Compound; Space group; Case; Functional; Remark; Maximum zone-center phonon frequency (no LO-TO splitting) [cm^-1]
Ag5BrI4; I4/mmm; -; PBEsol; without LO-TO splitting; 125
O4ScY; Cm; at 6 GPa; r2SCAN; without LO-TO splitting; 945